{"compound": "Pb7Se5Te2", "space_group": "C2/m", "system": "neutral tellurium vacancy, 42-atom supercell, referenced to the pure elements", "method": "DFT (PBEsol)", "defect formation energy [eV]": 2.00}
{"compound": "ThCr2Si2-type LaCo2Si2", "space_group": "I4/mmm", "system": "neutral Si vacancy, 25-atom cell, from the pure elements", "method": "rMS-RPBEl", "remark": "doubtful: it includes the strain energy of another functional's geometry", "defect formation energy [eV]": 3.46}
{"compound": "Pd6Ge2S", "space_group": "P31m", "system": "neutral germanium vacancy, 27-atom supercell, referenced to the pure elements", "method": "PET-OMat-S (machine-learned potential)", "defect formation energy [eV]": 1.75}
{"compound": "Sn3Ge8C3", "space_group": "Cm", "system": "neutral tin vacancy (site 2 of 3), 42-atom supercell, referenced to the pure elements", "method": "HSE06 hybrid DFT", "remark": "doubtful: it includes the strain energy of another functional's geometry", "defect formation energy [eV]": 1.44}
{"compound": "ZrTaV2Ge2", "space_group": "P4mm", "system": "neutral interstitial zirconium, 24-atom supercell, referenced to the pure elements", "method": "HSE06 hybrid DFT", "remark": "doubtful: it includes the strain energy of another functional's geometry", "defect formation energy [eV]": 8.44}
{"compound": "Ga5N2As3", "space_group": "C2", "system": "neutral As vacancy (site 1 of 2), 30-atom cell, from the pure elements", "method": "DFT (PBEsol)", "defect formation energy [eV]": 2.98}
{"compound": "ScIn6GaN8", "space_group": "C2/m", "system": "neutral N interstitial, 32-atom cell, from the pure elements", "method": "HSE06 hybrid DFT", "remark": "doubtful: it includes the strain energy of another functional's geometry", "defect formation energy [eV]": 2.58}
{"compound": "CaRu2Zn2B", "space_group": "P4/mmm", "system": "neutral boron vacancy, 24-atom supercell, referenced to the pure elements", "method": "r2SCAN meta-GGA", "defect formation energy [eV]": 2.35}
{"compound": "HfTi2C2N", "space_group": "P3m1", "system": "neutral nitrogen-on-carbon antisite defect (next to 6 Ti), 54-atom supercell, referenced to the pure elements", "method": "r²SCAN+rVV10+SOC", "remark": "doubtful: it includes the strain energy of another functional's geometry", "defect formation energy [eV]": -1.83}
{"compound": "ordered SnSe1.5Te0.5", "space_group": "Pm", "system": "neutral selenium-on-tellurium antisite defect, 24-atom supercell, referenced to the pure elements", "method": "r²SCAN+D3(BJ)", "defect formation energy [eV]": -0.56}
{"compound": "Al5P2Sb3", "space_group": "I-4m2", "system": "neutral Al vacancy (site 2 of 3), 50-atom cell, from the pure elements", "method": "PBEsol+D3(BJ)", "remark": "doubtful: it includes the strain energy of another functional's geometry", "defect formation energy [eV]": 2.16}
{"compound": "Ca2Ir3PdGe4", "space_group": "P-4m2", "system": "neutral interstitial germanium, 30-atom supercell, referenced to the pure elements", "method": "DFT (PBEsol)", "defect formation energy [eV]": 1.99}
{"compound": "Ba8ZnGa2", "space_group": "P-1", "system": "neutral interstitial gallium, 33-atom supercell, referenced to the pure elements", "method": "HSE06 hybrid DFT", "remark": "doubtful: it includes the strain energy of another functional's geometry", "defect formation energy [eV]": -0.38}
{"compound": "ordered GaP0.25As0.5Sb0.25", "space_group": "P-42m", "system": "neutral phosphorus-on-arsenic antisite defect, 32-atom supercell, referenced to the pure elements", "method": "HSE06 hybrid DFT", "defect formation energy [eV]": -0.01}
{"compound": "CoPd7", "space_group": "Fm-3m", "system": "neutral interstitial hydrogen atom, supercell of 32 atoms, under palladium-rich conditions", "method": "DFT (PBEsol)", "defect formation energy [eV]": -0.18}
{"compound": "ScPdZn4", "space_group": "F-43m", "system": "neutral Sc vacancy, 24-atom cell, from the pure elements", "method": "PET-OMAD-S (machine-learned potential)", "defect formation energy [eV]": 1.83}
{"compound": "haydeeite (MgH6Cu3O6Cl2)", "system": "neutral interstitial lithium atom, 36-atom supercell, referenced to the pure elements", "method": "HSE06 hybrid DFT", "remark": "doubtful: it includes the strain energy of another functional's geometry", "defect formation energy [eV]": -0.78}
{"compound": "NbMoCr4", "space_group": "F-43m", "system": "neutral Cr vacancy, 24-atom cell, from the pure elements", "method": "DFT (PBEsol)", "defect formation energy [eV]": 2.24}
{"compound": "CaPd2Sn", "space_group": "P63/mmc", "system": "neutral interstitial calcium, 32-atom supercell, referenced to the pure elements", "method": "r²SCAN+rVV10", "defect formation energy [eV]": 0.32}
{"compound": "Ta3Nb2TiC6", "space_group": "P-1", "system": "neutral carbon vacancy (next to 2 Nb, 3 Ta and 1 Ti), 24-atom supercell, referenced to the pure elements", "method": "OFR2", "remark": "doubtful: it includes the strain energy of another functional's geometry", "defect formation energy [eV]": 0.74}
{"compound": "LaZnPS", "space_group": "R-3m", "system": "neutral phosphorus vacancy, 32-atom supercell, referenced to the pure elements", "method": "DFT (PBEsol)", "defect formation energy [eV]": 2.54}
{"compound": "La2SbSe", "space_group": "P4/mmm", "system": "neutral lanthanum vacancy (next to 4 Sb and 2 Se), 32-atom supercell, referenced to the pure elements", "method": "DFT (PBEsol)", "defect formation energy [eV]": 3.46}
{"compound": "Sc2Pt4ZnSi3", "space_group": "P-4m2", "system": "neutral interstitial platinum, 30-atom supercell, referenced to the pure elements", "method": "HSE06 hybrid DFT", "remark": "doubtful: it includes the strain energy of another functional's geometry", "defect formation energy [eV]": 0.01}
{"compound": "ZrTi3N", "space_group": "Pm-3m", "system": "neutral N vacancy, 35-atom cell, from the pure elements", "method": "HSE06 hybrid DFT", "remark": "doubtful: it includes the strain energy of another functional's geometry", "defect formation energy [eV]": 3.61}
{"compound": "Ga5Al3As4Sb4", "space_group": "Cm", "system": "neutral Al vacancy (site 3 of 3), 32-atom cell, from the pure elements", "method": "r²SCAN+D4", "remark": "doubtful", "defect formation energy [eV]": 3.23}
{"compound": "MnPdP", "space_group": "P-62m", "system": "neutral manganese vacancy, 27-atom supercell, referenced to the pure elements", "method": "DFT (PBEsol)", "defect formation energy [eV]": 0.81}
{"compound": "K2SrZn2S4", "space_group": "C2/m", "system": "neutral strontium-on-potassium antisite defect, 27-atom supercell, referenced to the pure elements", "method": "SevenNet-0 (machine-learned potential)", "defect formation energy [eV]": -1.04}
{"compound": "La6As2SeS3", "space_group": "C2/m", "system": "neutral S-on-As antisite, 36-atom cell, from the pure elements", "method": "r2SCAN meta-GGA", "defect formation energy [eV]": -1.03}
{"compound": "TiV4Mo3", "space_group": "P4/mmm", "system": "neutral titanium vacancy, 32-atom supercell, referenced to the pure elements", "method": "rMS-RPBEl", "remark": "doubtful: it includes the strain energy of another functional's geometry", "defect formation energy [eV]": 2.77}
{"compound": "Ba2Au4Ga3Sn", "space_group": "P-4m2", "system": "neutral gold vacancy (site 3 of 3), 30-atom supercell, referenced to the pure elements", "method": "DFT (PBEsol)", "defect formation energy [eV]": 1.61}
{"compound": "ZrSeTe", "system": "neutral zirconium vacancy in a sheet, 36-atom supercell, referenced to the pure elements", "method": "r2SCAN meta-GGA", "defect formation energy [eV]": 5.00}
{"compound": "GaAlPAs", "space_group": "Pmm2", "system": "neutral Al-on-P antisite, 32-atom cell, from the pure elements", "method": "r2SCAN meta-GGA", "defect formation energy [eV]": 3.85}